Simulation summary

zincblende GaAs in F-43m, V_As-B_Ga pair, charge 0, spin 1/2, about Cs symmetry, nucleus: As with 4 Ga at 2.45 to 2.46 Å, 5.87 Å from the atom with the most spin; PBEsol on HSE06 geometries (remark: this charge is never the stable one); ⁷⁵As nuclear quadrupole coupling constant 11.5 MHz; spin-up minus spin-down electron count in the atom's Voronoi cell 0.021 electrons